Computed values

orthorhombic Rb<sub>2</sub>Na<sub>2</sub>Mg<sub>3</sub>CdBi<sub>4</sub> (space group Fmm2); DFT (r2SCAN); enthalpy of formation: -0.51 eV per atom
monoclinic Sn<sub>5</sub>GeSe<sub>6</sub>(010) (space group C2/m), 18.7 Å thick; HSE12s (remark: doubtful: it includes the strain energy of another functional's geometry); specific surface energy: 0.23 J m-2
tetragonal LaBiO<sub>2</sub>Te (space group I4mm), neutral Bi-on-La antisite, 25-atom simulation cell; hybrid DFT (HSE06); computed widest band gap in the vicinity of the Fermi level: 1.399 eV; computed ε(lowest unoccupied) − ε(highest occupied): 1.399 eV
Sn2Ge2STe3 (space group Pm), neutral Sn vacancy (2-fold site), 32-atom cell, from the pure elements; rVV10; formation energy: 1.26 eV
Mo2Si3C5 (space group Cm), neutral Mo vacancy, 30-atom cell; DFT (r2SCAN); avg. 1NN radial relaxation around the defect (+ outward, − inward): 0.124 Å; largest displacement of a host atom: 0.244 Å
tetragonal IrO<sub>2</sub> (space group P4<sub>2</sub>/mnm), neutral Ir vacancy, 24-atom simulation cell; LAK; electronic DOS in a window of about ±0.4 eV centered on the Fermi energy: 0.531 states/eV per atom
lakargiite (CaZrO<sub>3</sub>); hybrid DFT (HSE06); computed widest band gap in the vicinity of the Fermi level: 5.673 eV; computed ε(lowest unoccupied) − ε(highest occupied): 5.673 eV
triclinic Sn<sub>4</sub>Ge<sub>4</sub>SeTe<sub>7</sub> (space group P1), neutral Sn vacancy (site 1 of 4), supercell size: 32 atoms, reference: pure elements; SG4 (remark: doubtful: it includes the strain energy of another functional's geometry); formation energy: 1.09 eV
tetragonal RaAgSF (space group P4/nmm); DFT (PBEsol); average electron effective mass: 0.26 m_0
orthorhombic Sc<sub>3</sub>P (space group Pnma), Hf-on-Sc substitution (3-fold site), substitution level 1/24; rev-vdW-DF2; electronic DOS in a window of about ±0.4 eV centered on the Fermi energy: 1.071 states/eV per atom
zircon-type ScAsO<sub>4</sub>(110), 7.1 Å thick; DFT (PBEsol); electron affinity (EA): 4.64 eV
trigonal Mg<sub>3</sub>Y<sub>3</sub>PtGa<sub>2</sub> (space group P31m); DFT (r2SCAN); unit-cell parameter a: 7.319 Å; c: 4.294 Å
Ga7BAs4Sb4 (space group P1), neutral As-on-Sb antisite (site 2 of 4), 32-atom cell, from the pure elements; r²SCAN+D3(BJ)+SOC (remark: doubtful: it includes the strain energy of another functional's geometry); formation energy: -0.30 eV
LaAg2Sn (space group P63/mmc), Ge substituting for Sn, 1 in 8; DFT (r2SCAN); electronic DOS in a window of about ±0.4 eV centered on the Fermi energy: 0.575 states/eV per atom
cubic Sb<sub>5</sub>Se<sub>8</sub> (space group F-43m), Cl-on-Se substitution (3-fold site), substitution level 1/32; DFT (r2SCAN); average distance from the impurity site to the 3 nearest atoms: 2.953 Å
Au3Ag4 (space group C2/m); hybrid DFT (HSE06); computed band-gap energy: 0.00 eV
ZrTaC2, (010) film, about 9 Å thick; DFT (r2SCAN); electronic DOS in a window of about ±0.2 eV centered on the Fermi energy: 0.187 states/eV per atom
triclinic TiTaSnTe<sub>6</sub> (space group P1); rev-vdW-DF2; computed band-gap energy: 0.00 eV
rhombohedral ZnSe(11-20) (space group R3m), 4.0 Å thick; hybrid DFT (HSE06); electron affinity (EA): 2.90 eV; vs measured: ZnSe (F-43m): electron affinity 4.09 eV (300 K)
hexagonal Ti<sub>6</sub>PtSn<sub>2</sub> (space group P-62m), Pb-on-Sn substitution, substitution level 1/6; rMS-RPBEl; electronic DOS in a window of about ±0.4 eV centered on the Fermi energy: 1.035 states/eV per atom
AlIn3Se10 (space group P1); PET-MAD-S 1.6+D3(BJ) (machine-learned potential); shear modulus (VRH average): 9.34 GPa; E<sub>Hill</sub>: 24.08 GPa; frequency of the highest optical mode at Γ in the computed cell: 403.3 cm-1; ΔH<sub>mix</sub> relative to In<sub>2</sub>Se<sub>5</sub> (Cc) and Al<sub>2</sub>Se<sub>5</sub> (Cc): 7.275 meV/atom; Poisson's ratio (Hill): 0.289
HfTiNi2Si8 (space group P1), neutral Ni vacancy (5-fold site), 36-atom cell; DFT (PBEsol); electronic DOS in a window of about ±0.4 eV centered on the Fermi energy: 0.388 states/eV per atom
orthorhombic LaLuAl<sub>2</sub>O<sub>6</sub> (space group Imm2), neutral Lu vacancy, 40-atom simulation cell; SCAN; total spin magnetic moment of the cell: 3 μ_B; maximum site-projected spin moment: 0.482 μ_B
Sc5RuPd4 (space group P4/mmm), (110) surface, 9.1 Å film; DFT (PBEsol) (remark: doubtful); electronic DOS in a window of about ±0.2 eV centered on the Fermi energy: 0.590 states/eV per atom
trigonal Nb<sub>2</sub>Si<sub>3</sub>C<sub>5</sub> (space group P3m1), B-on-C substitution (site 3 of 5), substitution level 1/20; rev-vdW-DF2; electronic DOS in a window of about ±0.4 eV centered on the Fermi energy: 0.331 states/eV per atom
monoclinic Ge<sub>2</sub>PtS<sub>2</sub>Te<sub>2</sub> (space group C2/m); HSE06+D3; computed band-gap energy: 0.67 eV
Au3Zn2Cu6 (space group C2/m); BLYP (remark: doubtful: it includes the strain energy of another functional's geometry); enthalpy of formation: -0.03 eV per atom
monoclinic AgCuSnTe<sub>3</sub> (space group P2<sub>1</sub>/m); DFT (r2SCAN); unit-cell parameter a: 8.382 Å; unit-cell parameter b: 4.315 Å; c: 8.863 Å
tetragonal La<sub>2</sub>Rh<sub>3</sub>GaSi<sub>4</sub> (space group P-4m2), neutral native Si interstitial, 30-atom simulation cell; hybrid DFT (HSE06); electronic DOS in a window of about ±0.4 eV centered on the Fermi energy: 0.356 states/eV per atom
tetragonal Ti<sub>4</sub>MoCo<sub>3</sub>(110) (space group P4/mmm), 8.5 Å thick; DFT (r2SCAN); computed band-gap energy: 0.00 eV
rhombohedral ScNi<sub>3</sub>PtAu (space group R3m); DFT (PBEsol) (remark: doubtful: the cell and its end members may not have kept one structure); ΔH<sub>mix</sub> relative to ScNi<sub>4</sub>Au (F-43m) and ScPt<sub>4</sub>Au (F-43m): -41.99 meV/atom
monoclinic ZnGa<sub>2</sub>Po<sub>2</sub>Te<sub>2</sub> (space group C2); DFT (r2SCAN); average electron effective mass: 0.07 m_0